DFT results

Q: What does HSE06 give for tetragonal Cs2InCl5 [P4/mmm]?
A: The electron effective mass is 0.62 m_e.

Task: estimate the r2SCAN+D3(BJ) result for monoclinic C16H12O2 [P21] (remark: doubtful).
Answer: electron effective mass 4.51 m_e